DFT results

| Formula | Symmetry | Theory | v$_{t}$ (polycrystal) [km/s] | Debye temperature derived from elastic moduli [K] |
|---|---|---|---|---|
| La$_{4}$AgAu$_{3}$ | Pm, monoclinic | SevenNet-l3i5 (machine-learned potential) | 1.101 | 121.8 |
| BeCd4Se4S | I-4 | DFT (PBEsol) | 1.953 | 223.9 |
| Zn$_{2}$MnNbO$_{6}$ | P1, triclinic | r2SCAN meta-GGA | 3.573 | 539.8 |
| Zr2CuAg3Si4 | C222 | PET-OMAD-S (machine-learned potential) | 2.534 | 336.8 |
| La4Ni4FeRu3Al8 | I-42m | SevenNet-l3i5 (machine-learned potential) | 2.000 | 256.4 |
| Pd$_{3}$PtCu$_{2}$Al$_{2}$ | Fmm2, orthorhombic | PET-OMAD-S (machine-learned potential) | 2.464 | 346.0 |
| InGa$_{2}$AlP$_{2}$As$_{2}$ | Fmm2, orthorhombic | HSE06 hybrid DFT | 3.175 | 369.9 |
| Ta$_{3}$Nb$_{3}$Mo$_{2}$ | R$\bar{3}$m, rhombohedral | PET-OMat-S (machine-learned potential) | 1.685 | 219.1 |
| Ni4SnSiO8 | F-43m | rigid-ion Morse (force field) | 3.244 | 494.2 |
| CuAg$_{3}$Cd$_{2}$Ge$_{2}$S$_{2}$Te$_{6}$ | P1, triclinic | MACE-MPA-0 (machine-learned potential) | 1.479 | 159.8 |
| Li3TiCo8Si4 | Pm-3m | PET-OMat-S (machine-learned potential) | 4.240 | 637.0 |
| Zr3TiV6Ir2 | R3m | PET-MAD-S 1.6 (machine-learned potential) | 2.509 | 330.5 |
| Ba$_{3}$CaSn$_{2}$Sb$_{4}$ | C2, monoclinic | PET-MAD-S 1.6 (machine-learned potential) | 1.641 | 167.0 |
| Ta$_{4}$CoIr$_{5}$Al$_{6}$ | I$\bar{4}$2m, tetragonal | PET-OMat-S (machine-learned potential) | 2.148 | 290.5 |
| Sc8Te5S3Se2 | P1 | MACE-MPA-0 (machine-learned potential) | 2.617 | 298.1 |
| Ta$_{2}$MoIr$_{3}$ | Pmc2$_{1}$, orthorhombic | MACE-MPA-0 (machine-learned potential) | 2.467 | 328.6 |
| Rb$_{2}$Na$_{4}$AsP | Pmm2, orthorhombic | r2SCAN meta-GGA | 1.935 | 204.1 |
| Tl$_{5}$In$_{3}$Te$_{4}$ | P3m1, trigonal | PET-OMAD-S (machine-learned potential) | 1.196 | 125.2 |
| Ga4Te5Se | P1 | PET-OMat-S+D3(BJ) (machine-learned potential) | 1.804 | 191.9 |
| Mg2Cd3STe4 | Imm2 | DFT (PBEsol) | 1.669 | 176.9 |
| BaScAuS$_{3}$ | Cmcm, orthorhombic | DFT (PBEsol) | 2.343 | 278.2 |
| Ta3V3Si2 | R32 | PET-OMat-S (machine-learned potential) | 2.822 | 380.9 |
| Ba$_{2}$Sr$_{3}$Au$_{2}$O$_{8}$ | Fmm2, orthorhombic | SevenNet-l3i5+D3(BJ) (machine-learned potential) | 2.126 | 280.1 |
| Al4SeS3Te2 | Cm | PET-OMAD-S+D3(BJ) (machine-learned potential) | 2.406 | 273.9 |
| MgHgZn$_{2}$Te$_{3}$Se | P1, triclinic | PET-MAD-S 1.6+D3(BJ) (machine-learned potential) | 1.798 | 194.8 |
| Ta$_{7}$NbAu$_{4}$ | I4mm, tetragonal | PET-MAD-S 1.6 (machine-learned potential) | 1.790 | 230.1 |
| BaMg6Ag2Au2 | Amm2 | PET-OMAD-S (machine-learned potential) | 1.873 | 223.7 |
| Hf5ZrO2 | C2 | MACE-MPA-0 (machine-learned potential) | 2.398 | 309.1 |
| Zr4Cu4SiGe3As4 | I-42m | PET-OMat-S (machine-learned potential) | 3.013 | 390.5 |
| FePd4CoPt3 | Cm | MACE-MPA-0 (machine-learned potential) | 2.256 | 307.3 |
| CuRh$_{5}$Al$_{9}$ | R3, rhombohedral | PET-OMat-S (machine-learned potential) | 3.076 | 410.7 |
| ZnHg$_{2}$Se$_{2}$Te | P1, triclinic | Stillinger-Weber (force field) | 1.689 | 185.6 |